| Crystal | Space group | System | Method | Result |
|---|---|---|---|---|
| Cu₂CdSiS₄ | I-42m | temperature: 300 | r²SCAN | maximum directional lattice thermal conductivity at 300 K from the Boltzmann transport equation with r2SCAN 4.74 W/mK; κL (avg., isotopically pure, 300 K, r2SCAN-BTE) 4.36 W/mK; four-phonon scattering fraction for heat-carrying modes at 300 K from the Boltzmann transport equation with r2SCAN 16.6 %; phonon mean free path at 50% cumulative lattice thermal conductivity at 300 K (BTE, r2SCAN) 128.2 nm; lattice thermal conductivity κa at 300 K from r2SCAN BTE calculations 4.74 W/mK; component of the lattice thermal conductivity tensor along b at 300 K (DFT-r2SCAN, BTE) 4.74 W/mK |
| Ga₇AlO₁₂ | P-1 | - | r²SCAN | density ρ 5.68 g/cm³; E_compound − E_competing phases 2 meV per atom; E_coh 5.12 eV per atom |